Simulation summary

triclinic Ti<sub>2</sub>RhPb<sub>27</sub>O<sub>33</sub> in P1, No. 1
functional: r2SCAN+rVV10
remark: the magnetic order is undecided
magnetization M: 0.02 μ_B/atom